First-principles data

Formula, System, Method, Remark, Initial-state chemical shift of the Ga 1s binding energy from its mean in the defect-free film [eV], "Ga 1s BE shift (initial state only, same atom, defective minus pristine) [eV]"
low-density non-crystalline InGaZnO₄ (mass density 4.75 g/cm³), "Ga atom (bonded to 4 O; 2.29 Å from the defect) at an O vacancy (charge +2; the missing O was bonded to 2 In and 1 Ga; nearest metals In at 2.2 Å, Ga at 2.3 Å, Zn at 2.8 Å and In at 3.3 Å)", r2SCAN meta-GGA, "not checked against measurements; a learned potential made the glass; includes a lasting rearrangement of the glass; without the cell's charged background, about 0.2 eV higher per unit of positive charge; with the core hole its sign may differ", -0.02, 0.22
amorphous In-Ga-Zn oxide (In:Ga:Zn = 1:2:1), "Ga atom (with a share of the trapped electrons; neighbours O at 1.86, 1.90 and 1.91 Å; nearest metal In at 2.60 Å; 3.02 Å from the defect) at an O vacancy holding one H (charge -1; as H on metal; the missing O was bonded to 1 In, 1 Ga and 1 Zn; nearest metals Ga at 1.7 Å, In at 2.1 Å, Zn at 2.5 Å, Ga at 2.9 Å and Ga at 3.1 Å)", r2SCAN meta-GGA, "not checked against measurements; a learned potential made the glass; it may ionize in a larger cell; metals trap two of the electrons, and in HSE06 such forms are almost never as stable as charge +1; without the cell's charged background, about 0.2 eV higher per unit of positive charge; with the core hole its sign may differ", -0.39, -0.10
"In-Ga-Zn oxide (amorphous, 2:1:2 metal atomic ratio)", "Ga atom (bonded to 4 O; to 5 O without the defect; 3.93 Å from the defect) at an O vacancy (charge 0; the missing O was bonded to 1 In and 2 Ga; nearest metals Ga at 1.2 Å, In at 1.9 Å, Ga at 2.1 Å, Ga at 3.3 Å and Zn at 3.4 Å)", r2SCAN meta-GGA, not checked against measurements; a learned potential made the glass; it may ionize in a larger cell; with the core hole its sign may differ, 0.05, -0.22
amorphous indium gallium oxide with an atomic In:Ga ratio of 1:1, "Ga atom (with a share of the trapped electrons; neighbours O at 1.86, 1.88 and 1.89 Å; nearest metal Ga at 2.45 Å; 1.58 Å from the defect) at an O vacancy (charge 0; the missing O was bonded to 1 In and 2 Ga; nearest metals Ga at 1.4 Å, Ga at 1.6 Å, In at 2.6 Å, In at 3.8 Å and In at 3.9 Å)", r2SCAN meta-GGA, not checked against measurements; a learned potential made the glass; with the core hole its sign may differ, -0.02, 0.37
amorphous In-Ga-Zn oxide (In:Ga:Zn = 3:1:2), "Ga atom (bonded to 4 O; 3.14 Å from the defect) at an O vacancy (charge 0; the missing O was bonded to 2 In and 1 Ga; nearest metals In at 1.5 Å, In at 1.6 Å, Ga at 2.9 Å, Ga at 3.1 Å and In at 3.4 Å)", r2SCAN meta-GGA, not checked against measurements; a learned potential made the glass; it may ionize in a larger cell; includes a lasting rearrangement of the glass; with the core hole its sign may differ, -0.09, 0.13
amorphous In-Ga-Zn oxide (In:Ga:Zn = 2:1:1), "Ga atom (bonded to 4 O; 2.40 Å from the defect) at an O vacancy holding two H (charge +2; as one H on metal and a hydroxyl; the missing O was bonded to 2 Ga and 1 Zn; nearest metals Ga at 1.8 Å, Ga at 1.9 Å, Zn at 2.1 Å, Ga at 2.5 Å and Ga at 3.7 Å)", r2SCAN meta-GGA, "not checked against measurements; a learned potential made the glass; without the cell's charged background, about 0.2 eV higher per unit of positive charge; with the core hole its sign may differ", 0.47, 0.44
amorphous In-Ga-Zn oxide (In:Ga:Zn = 5:1:3), "Ga atom (neighbours O at 1.93, 1.93, 1.99 and 2.03 Å; H at 1.66 Å; nearest metal Zn at 3.12 Å; 1.66 Å from the defect) at an O vacancy holding two H (charge 0; as two H on metals; the missing O was bonded to 3 In and 1 Ga; nearest metals Ga at 1.9 Å, In at 2.3 Å, In at 2.3 Å, In at 2.4 Å and In at 3.5 Å)", r2SCAN meta-GGA, not checked against measurements; a learned potential made the glass; with the core hole its sign may differ, 0.38, 0.32
a-Ga₂O₃, "Ga atom (bonded to 5 O; to 4 O without the defect; 2.48 Å from the defect) at interstitial H (charge -1; as a hydroxyl; nearest metals Ga at 2.0 Å, Ga at 2.5 Å, Ga at 2.5 Å, Ga at 3.1 Å and Ga at 3.7 Å)", r2SCAN meta-GGA, "not checked against measurements; a learned potential made the glass; metals trap two of the electrons, and in HSE06 such forms are almost never as stable as charge +1; without the cell's charged background, about 0.2 eV higher per unit of positive charge; with the core hole its sign may differ", 0.11, 0.12
"In-Ga-Zn oxide (amorphous, 1:3:2 metal atomic ratio)", "Ga atom (bonded to 5 O; to 4 O without the defect; 3.47 Å from the defect) at an O vacancy holding one H (charge -1; as H on metal; the missing O was bonded to 2 In, 1 Ga and 1 Zn; nearest metals In at 2.0 Å, In at 2.2 Å, Ga at 2.2 Å, Zn at 2.3 Å and Ga at 3.5 Å)", r2SCAN meta-GGA, "not checked against measurements; a learned potential made the glass; metals trap two of the electrons, and in HSE06 such forms are almost never as stable as charge +1; without the cell's charged background, about 0.2 eV higher per unit of positive charge; with the core hole its sign may differ", -0.12, -0.03
"In-Ga-Zn oxide (amorphous, 1:1:4 metal atomic ratio)", "Ga atom (bonded to 4 O; 3.85 Å from the defect) at an O vacancy holding one H (charge +1; as H on metal; the missing O was bonded to 1 In and 3 Zn; nearest metals Zn at 1.7 Å, Zn at 1.9 Å, In at 2.2 Å, Zn at 2.5 Å and Ga at 3.6 Å)", r2SCAN meta-GGA, "not checked against measurements; a learned potential made the glass; without the cell's charged background, about 0.2 eV higher per unit of positive charge; with the core hole its sign may differ", 0.06, -0.01
amorphous indium gallium oxide with an atomic In:Ga ratio of 1:5, "Ga atom (bonded to 4 O; to 5 O without the defect; 2.20 Å from the defect) at an O vacancy (charge +2; the missing O was bonded to 1 In and 3 Ga; nearest metals In at 2.0 Å, Ga at 2.2 Å, Ga at 2.4 Å, Ga at 2.8 Å and Ga at 3.3 Å)", r2SCAN meta-GGA, "not checked against measurements; a learned potential made the glass; includes a lasting rearrangement of the glass; without the cell's charged background, about 0.2 eV higher per unit of positive charge; with the core hole its sign may differ", 0.35, 0.21
amorphous indium gallium oxide with an atomic In:Ga ratio of 2:1, "Ga atom (neighbours O at 1.87, 1.89, 1.95 and 1.98 Å; H at 1.93 Å; nearest metal In at 3.03 Å; 1.93 Å from the defect) at an O vacancy holding one H (charge -1; as H on metal; the missing O was bonded to 3 In and 1 Ga; nearest metals In at 1.7 Å, Ga at 2.2 Å, In at 2.2 Å, Ga at 2.5 Å and Ga at 3.5 Å)", r2SCAN meta-GGA, "not checked against measurements; a learned potential made the glass; metals trap two of the electrons, and in HSE06 such forms are almost never as stable as charge +1; without the cell's charged background, about 0.2 eV higher per unit of positive charge; with the core hole its sign may differ", 0.49, 0.56
amorphous gallium zinc oxide with an atomic Ga:Zn ratio of 1:1, "Ga atom (bonded to 4 O; 3.26 Å from the defect) at interstitial H (charge -1; as a hydroxyl; nearest metals Ga at 2.4 Å, Zn at 2.4 Å, Ga at 2.7 Å, Ga at 2.8 Å and Ga at 2.8 Å)", r2SCAN meta-GGA, "not checked against measurements; a learned potential made the glass; metals trap two of the electrons, and in HSE06 such forms are almost never as stable as charge +1; includes a lasting rearrangement of the glass; without the cell's charged background, about 0.2 eV higher per unit of positive charge; with the core hole its sign may differ", 0.09, -0.03
"In-Ga-Zn oxide (amorphous, 1:4:1 metal atomic ratio)", "Ga atom (bonded to 5 O; 3.36 Å from the defect) at an O vacancy holding one H (charge +1; as H on metal; the missing O was bonded to 1 In and 2 Ga; nearest metals Ga at 1.7 Å, Ga at 1.9 Å, In at 2.2 Å, Ga at 3.4 Å and In at 3.4 Å)", r2SCAN meta-GGA, "not checked against measurements; a learned potential made the glass; without the cell's charged background, about 0.2 eV higher per unit of positive charge; with the core hole its sign may differ", 0.21, 0.02
amorphous gallium zinc oxide with an atomic Ga:Zn ratio of 5:1, "Ga atom (bonded to 4 O; to 5 O without the defect; 2.03 Å from the defect) at an O vacancy holding one H (charge +1; as H on metal; the missing O was bonded to 3 Ga; nearest metals Ga at 1.8 Å, Ga at 2.0 Å, Ga at 2.0 Å, Zn at 3.2 Å and Ga at 3.4 Å)", r2SCAN meta-GGA, "not checked against measurements; a learned potential made the glass; includes a lasting rearrangement of the glass; without the cell's charged background, about 0.2 eV higher per unit of positive charge; with the core hole its sign may differ", 0.24, 0.40
amorphous indium gallium oxide with an atomic In:Ga ratio of 1:2, "Ga atom (bonded to 5 O; 3.78 Å from the defect) at an O vacancy (charge +2; the missing O was bonded to 2 In and 1 Ga; nearest metals Ga at 2.1 Å, In at 2.4 Å, In at 2.7 Å, Ga at 3.0 Å and Ga at 3.4 Å)", r2SCAN meta-GGA, "not checked against measurements; a learned potential made the glass; without the cell's charged background, about 0.2 eV higher per unit of positive charge; with the core hole its sign may differ", 0.27, 0.10
amorphous indium gallium oxide with an atomic In:Ga ratio of 3:1, "Ga atom (neighbours O at 1.82, 1.87, 2.06 and 2.34 Å; H at 1.55 Å; nearest metal Ga at 2.87 Å; 1.55 Å from the defect) at an O vacancy holding two H (charge 0; as two H on metals; the missing O was bonded to 1 In and 2 Ga; nearest metals Ga at 1.9 Å, Ga at 2.0 Å, In at 2.3 Å, In at 3.2 Å and Ga at 3.2 Å)", r2SCAN meta-GGA, not checked against measurements; a learned potential made the glass; with the core hole its sign may differ, 0.15, -0.18